* Ba1 Bi2 O6 (#162), V_Bi: r2SCAN with HSE06 band edges unpaired-electron count n_unp at a net charge of 0 1